DFT results

According to Boltzmann equation in PET-MAD, on a structure that the potential relaxed and DFT didn't, rhombohedral scandium orthoaluminate in No. 161 (temperature: 300) has a relative weight of the Wigner coherence term in κ_lat at 300 K (BTE with an ML interatomic potential) of 4 %, a 4ph share of the total scattering rate of heat-carrying phonons at 300 K (phonon BTE with an ML potential) of 3 % and a Λ50 at 300 K (phonon BTE, MLIP) of 38.8 nm.
At the Boltzmann equation in PET-OMat, on a structure that the potential relaxed and DFT didn't level, orthorhombic cesium copper phosphide Cs2CuP in No. 63 (temperature: 300) shows a relative weight of the Wigner coherence term in κ_lat at 300 K (BTE with an ML interatomic potential) of 24 %, a 4ph share of the total scattering rate of heat-carrying phonons at 300 K (phonon BTE with an ML potential) of 18 % and a Λ50 at 300 K (phonon BTE, MLIP) of 3.5 nm.